First-principles data

| compound | symmetry | functional | density of states within about 0.2 eV of the Fermi level [states/eV per atom] | mean Fermi velocity [10⁵ m/s] |
|---|---|---|---|---|
| NbPd | P4/mmm | LDA | 0.827 | 4.940 |